Simulation summary

According to PBE0-D3(BJ), the gas-phase reaction WOCl4(NH3) → WOCl4 + NH3 (remark: this method missed its lab check) has a bond dissociation enthalpy at 298 K of 90.9 kJ/mol and a reaction entropy at 298 K and 1 bar of 126 J/(mol K).

At the a collision-limit estimate on r2SCAN-D4//PBE0-D3(BJ) level, the gas-phase reaction Mg(SMe)2 → Mg(SMe) + SMe (remark: not checked against measurements) shows a log10 of an upper bound on the high-pressure rate constant in s⁻¹ (200 °C) of -14.4, a log10 of an upper bound on the high-pressure rate constant in s⁻¹ (300 °C) of -8.6 and a log10 of an upper bound on the high-pressure rate constant in s⁻¹ (400 °C) of -4.6.

According to r2SCAN+rVV10, molybdenum (100) surface, bare before adsorption, with 7.6 × 10¹⁴ N atoms/cm² adsorbed (0.79 nm² cell) (remark: r2SCAN+rVV10's magnetism here may be an artefact; this method missed its lab check on level shifts) has a work function of 3.58 eV and a change in work function from the unmodified surface of -0.57 eV.

According to RPBE//rev-vdW-DF2, *CCO → *C2 + *O over Co(0001) has an activation barrier from the adsorbed reactant of 2.43 eV.

At the ωB97X-D3(BJ) level, the gas-phase ligand exchange TiF4 + AlCl3 → TiClF3 + AlCl2F shows a reaction entropy at 298 K and 1 bar of 20.1 J/(mol K) and a zero-point contribution to the reaction enthalpy of 0.2 kJ/mol.

According to LAK on r2SCAN geometries, an O atom (bonded to 3 In and 1 Zn; 2.78 Å from the defect) at an O vacancy holding two H (charge 0; as two H on metals; the missing O was bonded to 1 In, 1 Ga and 1 Zn; nearest metals Zn at 2.1 Å, In at 2.1 Å, Zn at 2.7 Å, Ga at 3.0 Å and Ga at 3.1 Å) in a-InGaZnO<sub>4</sub> (cooling rate 3 K/ps) (remark: such values missed their lab check; a learned potential made the glass) has a quadrupole coupling C_Q of ¹⁷O of -1.86 MHz.

At the LC-ωPBE-D3(BJ)/SMD//B3LYP-D4 with no outer waters and a literature proton hydration energy level, the aqueous half-reaction [Cu(C3H4N2)2(H2O)4]²⁺ + e⁻ ⇌ [Cu(C3H4N2)2]⁺ + 4 H2O (ligand, in any protonation state: pyrazole) (remark: the same calculation in ωB97M-V/SMD missed its lab check; the method's mean absolute error on like measurements is 0.44 V) shows a standard reduction potential vs SHE of 1.02 V.

According to ωB97X-D3(BJ), the encounter complex for gas-phase conversion of Al(CH<sub>3</sub>)<sub>2</sub>Cl and Al(C<sub>2</sub>H<sub>5</sub>)<sub>3</sub> into Al(C<sub>2</sub>H<sub>5</sub>)(CH<sub>3</sub>)Cl and Al(C<sub>2</sub>H<sub>5</sub>)<sub>2</sub>(CH<sub>3</sub>) by ligand exchange (singlet) has a Al-C distance (longer bond that the reaction forms) of 3.75 Å and a Al-C Mayer bond order (longer bond that the reaction forms) of 0.00.

According to scalar-relativistic r2SCAN, the Ge–Re pair (neutral atoms, isolated) (lowest electronic state found, positive if the Re end is positive) has a dipole moment (0.8 Å apart) of 0.73 D, a dipole moment (0.9 Å apart) of 0.63 D, a dipole moment (1 Å apart) of 0.53 D, a dipole moment (1.1 Å apart) of 0.47 D, a dipole moment (1.2 Å apart) of 0.51 D and a dipole moment (1.3 Å apart) of -0.69 D.

At the r2SCAN on HSE06 geometries level, Ga incorporated on the Sn sublattice (GaSn) in rutile tin(IV) oxide (charge +1, spin 1, about C2v symmetry, nucleus: O with 2 Sn at 2.19 Å and 1 Ga at 2.21 Å, with the most spin, mean of 2 alike) (remark: in a test radical the isotropic part was over 25% off the all-electron value) shows an isotropic ¹⁷O hyperfine coupling a of -46.9 MHz and an axial ¹⁷O hyperfine coupling b (A∥ = a + 2b) of -58.3 MHz.

According to optB88-vdW//rev-vdW-DF2, *PFO → *PO + *F over Rh(211) (remark: not checked against measurements) has a reaction energy (each species adsorbed separately) of -0.31 eV.

According to HSE06, C incorporated on the Al sublattice (CAl) in alpha-aluminum(III) oxide (remark: this charge state isn't settled) has a distance from the C atom to its nearest neighbour, O (charge -4) of 1.35 Å, a displacement of the C atom from the lattice site (charge -4) of 1.69 Å, a distance from the C atom to its nearest neighbour, O (charge -5) of 1.48 Å and a displacement of the C atom from the lattice site (charge -5) of 1.75 Å.

At the transition-state theory on rev-vdW-DF2//r2SCAN+rVV10 level, MoF6 adsorbed on a-Ta<sub>2</sub>O<sub>5</sub> (4.7 OH/nm²) (1.27 nm² cell, gas at 10 Pa) (remark: not checked against measurements; includes a surface proton's move; one patch of a glass that a learned potential made; the slab has a lower form) shows a log10 of the equilibrium fractional coverage by the intact molecule, ignoring reactions (250 °C) of -1.8.

According to RPBE//rev-vdW-DF2, an adlayer of CH3 on Si-terminated hexagonal MoSi2(10-11) (1.07 nm² cell) (remark: not checked against measurements; the surface itself rearranges) has a mean adsorption energy per adsorbate (negative if bound) (8.4 per nm²) of -1.68 eV, a mean adsorption energy per adsorbate (negative if bound) (9.4 per nm²) of -1.54 eV and a mean adsorption energy per adsorbate (negative if bound) (11.2 per nm²) of -1.29 eV.

At the rev-vdW-DF2 level, cyclo[C(CC)CCC(CH3)(O)CHCH] adsorbed on Ru(10-11) shows a shortest bond from adsorbate C to surface Ru of 2.04 Å, a shortest bond from adsorbate O to surface Ru of 2.03 Å, a longest C-C bond length within the adsorbate of 1.55 Å and a C-O bond length within the adsorbate of 1.47 Å.

At the rev-vdW-DF2 level, SiF<sub>4</sub>* on Si-terminated CoSi<sub>2</sub>(111) (remark: this method missed its lab check on binding energies) shows a harmonic free energy of adsorption at 10 Pa (200 °C) of 0.87 eV, a harmonic free energy of adsorption at 10 Pa (300 °C) of 1.08 eV and a harmonic free energy of adsorption at 10 Pa (400 °C) of 1.28 eV.

At the transition-state theory on r2SCAN+rVV10 level, the reaction Mo(NtBu)2(NMe2)2 → Mo(NtBu)2(NMe2)* + NMe2* (Mo(NtBu)2(NMe2)2 = bis(tert-butylimido)bis(dimethylamido)molybdenum) at a full inhibitor layer of butylphosphonic acid (bound by BuPO3H2 → PC4H10O3* + ½ H2; 5.4 per nm²) on bare tungsten(110) (1.48 nm² cell, gas at 10 Pa) (remark: not checked against measurements; a surface atom is drawn up, over an unknown barrier; from a constrained structure, not a true saddle; its electronic state is in doubt; the final products' energy is unknown; with estimated vibrations) shows a log10 of the net rate per site in s⁻¹, ignoring competing reactions (150 °C) of -135.2, a log10 of the net rate per site in s⁻¹, ignoring competing reactions (250 °C) of -110.6 and a log10 of the net rate per site in s⁻¹, ignoring competing reactions (350 °C) of -93.9.

At the B2GP-PLYP-D3(BJ)//ωB97X-D3(BJ) level, the gas-phase electron-impact dissociative ionization IrI4 + e⁻ → I⁺ + IrI3 + 2e⁻ (remark: not checked against measurements; includes a large, rough spin-orbit shift; a ground state's spin is unsure) shows a thermochemical threshold energy at 0 K of 12.39 eV.

According to r2SCAN, an O vacancy in an a-Ta<sub>2</sub>O<sub>5</sub> stack contacted on both sides by TiN(001) electrodes (2.1 Å from the electrode's outer plane at interface 2, at a site bonded to 2 Ta + 1 Ti, 8.6×10¹³ per cm²) (remark: one site in one model; not checked against measurements) has a formation energy at the electrode's Fermi level (against O2 molecules) of 6.23 eV, a scavenging energy to move this site's O into the electrode (negative if favourable) (on an inner site of the electrode's N, which is pushed towards the interface or into it) of 6.72 eV, a scavenging energy to move this site's O into the electrode (negative if favourable) (in a vacancy of N that the electrode already has) of 1.52 eV and an energy to move this site's O to the nearer interface (negative if favourable) of 3.32 eV.

According to r2SCAN+rVV10, adsorbed Cl on the (2×1)-reconstructed Si(100) surface with each dimer atom capped by one H (coverage 0.85 per nm²) (remark: a bond of the surface opens) has a shortest bond from adsorbate Cl to surface Si of 2.08 Å.

At the r2SCAN-D4//ωB97X-D3(BJ) level, gas-phase SiH<sub>2</sub>Cl<sub>2</sub> activation by Co(CO)<sub>2</sub>(NO) through oxidative addition to yield CoH(SiHCl<sub>2</sub>)(CO)<sub>2</sub>(NO) (remark: the same calculation in ωB97M-V missed its lab check on activation energies; spin-contaminated; part of the path wasn't followed, so the barrier may be higher) shows a transition-state enthalpy at 298 K (relative to the separated reactants, singlet path) of -79.6 kJ/mol.

At the ωB97M-V/SMD//B3LYP-D4 with no outer waters and a literature proton hydration energy level, the aqueous equilibrium [Co(C4H5O6)(H2O)4]⁺ ⇌ [Co(C4H4O6)(H2O)3] + H2O + H⁺ (ligand, in any protonation state: L-tartrate) (remark: this method missed its lab check; the method's mean absolute error on like measurements is 4.1 log units) shows a pKa at 25 °C of -2.2 and a standard Gibbs energy of reaction at 25 °C of -12.5 kJ/mol.

At the PBE0-D3(BJ)/SMD//B3LYP-D4 level, the aqueous etch step in which H2O cleaves the Ge-Ge bond of Ge(GeH<sub>3</sub>)(SiH<sub>3</sub>)(OH)-GeH<sub>3</sub> (cluster model of SiGe) (3 further explicit waters, in pure water, an alternative to the lowest path found, direct path with no adduct) (remark: this method missed its lab check; rough, as a constrained structure stands in for a saddle; ωB97M-V's barriers for Ge and SiGe are far above those from measured etch rates) shows a Gibbs energy barrier at 25 °C (largest rise from the reactants or any minimum reached first) of 148.0 kJ/mol.

According to RPBE on r2SCAN geometries, the N primary knock-on atom (PKA) in aluminium nitride (AlN) in P6<sub>3</sub>mc, No. 186 (wurtzite structure, bonded to 4 Al, 192-atom cell at 0 K, kicked along [-1 0.57 0.43 0.55], 33° from pointing at a bonded neighbour, on a line that passes 1.0 Å from the Al atom 1.6 Å ahead, one trajectory after a recoil of 20.6 eV) (remark: not checked against measurements) has a potential energy over the perfect crystal's (at the trajectory's highest frame) of 16.68 eV.

According to r2SCAN+rVV10//PBE0-D3(BJ), the gas-phase reaction Al(Me-amd)Cl2 → Al(CH3)Cl2 + CH3NCNCH3 (Me-amd: N,N'-dimethylacetamidinate) (remark: the same calculation in ωB97M-V missed its lab check on main-group barriers; the saddle lies below the separated products; a bond opens before this saddle, over an unknown barrier) has an activation enthalpy at 298 K (one step) of 235.3 kJ/mol.

According to r2SCAN, a Ga atom (neighbours O at 1.87, 1.90 and 1.90 Å; H at 1.72 Å; nearest metal Ga at 2.89 Å; 1.57 Å from the defect) at an O vacancy holding one H (charge 0; as H on metal; the missing O was bonded to 3 Ga; nearest metals Ga at 1.6 Å, Ga at 2.0 Å, Ga at 2.1 Å, Ga at 3.3 Å and Ga at 3.4 Å) in Ga<sub>2</sub>O<sub>3</sub> in the amorphous state (remark: a learned potential made the glass; this form is never the stable one in HSE06) has a net s spin on the atom (in its PAW sphere) of 0.030 electrons, a net p spin on the atom (in its PAW sphere) of 0.029 electrons and a net d spin on the atom (in its PAW sphere) of 0.014 electrons.

According to rev-vdW-DF2//r2SCAN+rVV10, the reaction B-O-H* + Hf(NMe2)4 → B-O-Hf(NMe2)3* + HNMe2 (next cycle's ligand exchange; following O-H* + BCl3 → O-BCl2* + HCl and then O-BCl2* + H2O → O-BCl(OH)* + HCl and then O-BCl(OH)* + H2O → O-B(OH)2* + HCl; the grafted B is bonded to one O of the surface) on α-cristobalite SiO<sub>2</sub>(101) surface with a single-silanol density of 4.9 nm⁻² (1.63 nm² cell) (remark: not checked against measurements) has an adsorption energy before reaction (negative if bound) of -1.70 eV, a reaction energy (from the separated reactants to the separated products) of -0.90 eV, a reaction energy (from the separated reactants to the separated products, at the best site found) of -1.22 eV, a reaction energy (from the separated reactants to the adsorbed products, before desorption) of -2.53 eV and a desorption energy of the gaseous product of 1.63 eV.

At the r2SCAN+rVV10 level, anatase TiO2 with 2 Lu for Ti and 1 O vacancy in 16 formula units (lowest arrangement found, stress-free, space group P1, the ideal anatase cell's axes a ≤ b) (remark: this method missed its lab check; functionals disagree on whether it's polar; the cell is polar, so this may be a frozen ferroelectric's response) shows a soft-mode frequency along a of 38 cm-1, a soft-mode frequency along b of 79 cm-1, a soft-mode frequency along c of 317 cm-1, a soft-mode share of the ionic permittivity along a of 0.54, a soft-mode share of the ionic permittivity along b of 0.32 and a soft-mode share of the ionic permittivity along c of 0.14.

According to CCSD(T)//PBE0-D3(BJ), the gas-phase reaction Ga(NMe2)3 + H2S → Ga(NMe2)2(SH) + HNMe2 (remark: not checked against measurements) has a reaction enthalpy at 298 K of -53.3 kJ/mol.

At the r2SCAN+rVV10 level, HNMe2 adsorbed on bare monoclinic ZrO2(-111) (coverage 0.75 per nm², intact) shows a net Bader charge on the adsorbate of 0.07 e and a vacuum level shift on adsorption of -0.61 eV.

At the r2SCAN+rVV10 level, the added Zr atom (originally bonded to 6 F) carrying 3 acac (the surface has 3 F fewer) on β-ZrF<sub>4</sub>(100) plus one ZrF<sub>4</sub> formula unit (1.54 nm² cell) (remark: a state may be metastable; crowded by its periodic images) shows a Bader charge of the Zr atom of 2.81 e, a total Bader charge of the ligands of -1.78 e, an outward displacement of the Zr atom of 0.43 Å, a length of the Zr atom's shortest bond to the surface of 2.14 Å and a number of the Zr atom's remaining bonds to the surface of 3.

According to r2SCAN+rVV10, rock salt AlN with Li on 4.17% of the cation sites and V on 4.17% of the cation sites (stress-free, one quasi-random Al44Li2V2N48 cell) (remark: this method missed its lab check) has an energy relative to the wurtzite phase of 245.6 meV per formula unit.